Simulation summary

With HSE06//r²SCAN+rVV10, we obtain for the reaction 1/2 Cl2(g) → Cl(surface) on In0.5Ga0.5As (110) surface, bare before adsorption, with 1.4 × 10¹⁴ Cl atoms/cm² adsorbed (A = 1.46 nm² per surface cell) (remark: r2SCAN+rVV10 missed its lab check on metals; a rebuilt layer, which a real surface needn't reach; the alloy is an ordered stand-in) a mean energy of reaction for building up this coverage from zero of -1.54 eV.
With (RPA+rSE)@PBEsol//r²SCAN+rVV10, we obtain for the reaction N(surface) + 3 HF(g) → 3 F(surface) + NH3(g) on AlN(0001), with three F for every four top Al atoms, after replacing 2.0 N per nm² by 3 F each (A = 1.00 nm² per surface cell) (remark: not checked against measurements; a rebuilt layer, which a real surface needn't reach; the polar slab has an unscreened field) a mean energy of reaction for building up this coverage from zero of -4.51 eV.